{"compound": "GaAlAsSb (100)", "space_group": "Pmm2, No. 25", "system": "slab thickness = 6.3 Å", "method": "r2SCAN+rVV10+SOC", "remark": "doubtful: it includes the strain energy of another functional's geometry", "surface energy [J m-2]": 0.8}
{"compound": "Tl₄InBr₅ (110)", "space_group": "I4/m, No. 87", "system": "slab thickness = 14.6 Å", "method": "r2SCAN+SOC", "ionization potential (IP) [eV]": 5.2}
{"compound": "Cs3BP2", "space_group": "C2/c", "system": "(110) surface, 13.2 Å film", "method": "DFT (LDA)", "electron affinity [eV]": 0.8}
{"compound": "Ti₈Ir₂AgAu", "space_group": "I4/mmm, No. 139", "method": "MACE-MPA-0 (machine-learned potential)", "bulk elastic modulus [GPa]": 158}
{"compound": "Mg3Ir2CuIn3", "space_group": "P-62m", "system": "(10-10) surface, 13.2 Å film", "method": "TM", "E_vac − E_F [eV]": 4.1}
{"compound": "VRuGa", "space_group": "I4mm, No. 107", "system": "Mo_V, substitution level 1/9", "method": "DFT (r2SCAN)", "cell length a [Å]": 3.011, "c [Å]": 9.003, "avg. dopant–NN distance (14 neighbors) [Å]": 2.787, "change in cell volume per atom [%]": 0.770}
{"compound": "Co₂PdNi₂", "space_group": "R3m, No. 160", "method": "SevenNet-l3i5 (machine-learned potential)", "elastic modulus C44 [GPa]": 66.35, "ν_VRH": 0.321}
{"compound": "Ag₂CuNTe₄", "space_group": "P4̄2₁m, No. 113", "method": "r2SCAN+SOC", "density of electronic states g(E) within roughly 0.4 eV on either side of the Fermi level [states/eV per atom]": 0.448}
{"compound": "FeNb₂S₆", "system": "Se_S (site 1 of 3) in a sheet, substitution level 1/18", "method": "DFT (r2SCAN)", "remark": "doubtful", "E_vac − E_F [eV]": 5.6}
{"compound": "Sr₈In₂P", "space_group": "P1̄, No. 2", "system": "V_Sr⁰ (7-fold site), supercell size: 33 atoms, reference: pure elements", "method": "r2SCAN+rVV10+SOC", "remark": "doubtful: it includes the strain energy of another functional's geometry", "formation energy [eV]": 1.7}
{"compound": "Mg₅ZnO₆", "space_group": "P4̄m2, No. 115", "method": "DFT-PBEsol", "computed band gap E_g [eV]": 2.3}
{"compound": "RaF₂ (110)", "space_group": "Fm3̄m, No. 225", "system": "slab thickness = 9.0 Å", "method": "DFT-PBEsol", "ionization potential (IP) [eV]": 6.3}
{"compound": "Zr₂ZnGa₃", "space_group": "R3̄m, No. 166", "system": "Ti_Zr, substitution level 1/8", "method": "DFT (r2SCAN)", "density of electronic states g(E) within roughly 0.4 eV on either side of the Fermi level [states/eV per atom]": 0.450}
{"compound": "HgGa₂Se₂ (010)", "space_group": "C2/m, No. 12", "system": "slab thickness = 7.5 Å", "method": "hybrid DFT (HSE06)", "computed E_g (direct) [eV]": 1.047}
{"compound": "Zr₃Nb₂Ge₃", "space_group": "P6₃/mcm, No. 193", "system": "Sn_Ge, substitution level 1/12", "method": "optB86b-vdW", "density of electronic states g(E) within roughly 0.4 eV on either side of the Fermi level [states/eV per atom]": 0.602}
{"compound": "BaMg₂N₂O₈", "space_group": "P3̄, No. 147", "method": "hybrid DFT (HSE06)", "crystallographic density D_x [g/cc]": 3.252, "⟨d_NN⟩ [Å]": 1.545, "cell length a [Å]": 4.971, "c [Å]": 8.157, "average distance between N and its 4 nearest neighbours [Å]": 1.359}
{"compound": "Sr₂AlGeP", "space_group": "P2₁/m, No. 11", "method": "r2SCAN+SOC", "electron effective mass m* [m_e]": 0.42}
{"compound": "Cu₄Hg₂Si₂Te₇S", "space_group": "P1, No. 1", "method": "hybrid DFT (HSE06)", "computed band gap E_g [eV]": 1.1}
{"compound": "TaNb14Sn", "space_group": "P4/mmm", "system": "neutral Nb vacancy (site 2 of 5), 32-atom cell, from the pure elements", "method": "PET-OMAD-S (machine-learned potential)", "formation energy [eV]": 2.2}
{"compound": "NbCo2Al3", "space_group": "P4/mmm", "system": "(110) surface, 8.0 Å film", "method": "DFT-PBEsol", "surface energy [J m-2]": 2.3}
{"compound": "La₂SnSe₅", "system": "film with its surfaces parallel to the (100) planes, thickness: approx. 12 Å, indexing: ordered cell, substitution: S for outermost Se", "method": "DFT-PBEsol", "E_vac − E_F [eV]": 5.2}
{"compound": "2H-BaNiO₃", "system": "Al_Ni, substitution level 1/6", "method": "hybrid DFT (HSE06)", "computed largest E_g near the Fermi energy [eV]": 2.504, "computed occupied-unoccupied gap [eV]": 0.657, "total magnetic moment per cell [Bohr magnetons]": 1, "maximum atom-resolved spin moment [Bohr magnetons]": 0.169}
{"compound": "Y8PtSe3S4", "space_group": "R-3m", "system": "neutral Y vacancy (next to 3 S and 3 Se), 64-atom cell, from the pure elements", "method": "DFT-PBEsol", "remark": "doubtful", "formation energy [eV]": 1.6}
{"compound": "CuBSSe", "space_group": "Cc, No. 9", "method": "PET-OMAD-S (machine-learned potential)", "lowest Γ-point phonon frequency excluding acoustic modes (imaginary reported as negative) [1/cm]": 86.01}
{"compound": "HfPd₂Cu", "system": "film with its surfaces parallel to the (100) planes, thickness ≈ 8 Å, indexed as {110} in the underlying tetragonal cell, Ni substituted for the outermost Cu", "method": "DFT (r2SCAN)", "E_vac − E_F [eV]": 4.3}
{"compound": "pyrite-type CdO₂", "system": "V_Cd⁰, 24-atom supercell", "method": "AM05", "remark": "doubtful: the moment doesn't fit the electron count, so bands are partly filled on this k-mesh", "total magnetic moment per cell [Bohr magnetons]": 1.474, "maximum atom-resolved spin moment [Bohr magnetons]": 0.103}
{"compound": "WCo8", "space_group": "I4/mmm", "method": "hybrid DFT (HSE06)", "computed band gap E_g [eV]": 0.0}
{"compound": "IrNiSi", "space_group": "P4/nmm", "system": "(001) surface, 11.9 Å film", "method": "hybrid DFT (HSE06)", "computed band gap E_g [eV]": 0.0}
{"compound": "Pb₃SnSe₃Te", "space_group": "P4mm, No. 99", "method": "hybrid DFT (HSE06)", "remark": "doubtful: the gap is so narrow that the bands may be crossed or inverted", "computed band gap E_g [eV]": 0.1}
{"compound": "NiAs-type AlP", "space_group": "P6₃/mmc, No. 194", "system": "Ir_Al, dopant: Ir, 2.78%", "method": "hybrid DFT (HSE06)", "remark": "doubtful", "density of electronic states g(E) within roughly 0.4 eV on either side of the Fermi level [states/eV per atom]": 0.136}
{"compound": "RhTeBr", "space_group": "P3m1, No. 156", "system": "Mn_Rh, substitution level 1/9", "method": "DFT-PBEsol", "total magnetic moment per cell [Bohr magnetons]": 3.998, "maximum atom-resolved spin moment [Bohr magnetons]": 4.272}
{"compound": "Ag₂AuSn", "space_group": "P4/mmm, No. 123", "system": "V_Au⁰, supercell size: 32 atoms, reference: pure elements", "method": "DFT-PBEsol", "formation energy [eV]": 0.6}